Calculated properties

With DFT-PBE, we obtain for Si (C2/m) a minimum interatomic distance excluding H atoms of 2.326 Å.